First-principles data

pyrite-type NiS₂
functional: HSEsol
elastic constant C33: 206 GPa
elastic constant C44: 71.3 GPa
elastic constant C66: 71.3 GPa

spinel MnV₂O₄
functional: rev-vdW-DF2
elastic constant C33: 226 GPa
elastic constant C44: 44.6 GPa
elastic constant C66: 44.6 GPa

SrIn2As2 (space group P63/mmc)
functional: r2SCAN0
elastic constant C33: 103 GPa
elastic constant C44: 34.1 GPa
elastic constant C66: 37.9 GPa

O'3-NaNiO₂ (space group C2/m)
functional: r2SCAN+D3
elastic constant C33: 222 GPa
elastic constant C44: 77.0 GPa
elastic constant C66: 90.3 GPa

chalcopyrite ZnGeP2 (space group I-42d)
functional: SCAN
elastic constant C33: 138 GPa
elastic constant C44: 71.3 GPa
elastic constant C66: 70.2 GPa

SrGeO₃ (space group Pm-3m)
functional: RPBE
elastic constant C33: 248 GPa
elastic constant C44: 130 GPa
elastic constant C66: 130 GPa

Bi₂Ga₄O₉ (space group Pbam)
functional: RPBE
elastic constant C33: 178 GPa
elastic constant C44: 55.1 GPa
elastic constant C66: 62.3 GPa

Ti2InC (space group P63/mmc)
functional: B3LYP
elastic constant C33: 251 GPa
elastic constant C44: 83.0 GPa
elastic constant C66: 113 GPa